First-principles data

* wurtzite GaN, arsenic-phosphorus pair (AsN–PN), charge +2, atom: Ga with 2 N at 1.85 Å, 1 P at 2.26 Å, 1 As at 2.33 Å and 1 Ga at 2.70 Å, 2.3 Å from the defect: DFT (r2SCAN) net Bader charge on Ga in the ground state 1.28 e, change in Ga Bader charge relative to the perfect crystal -0.33 e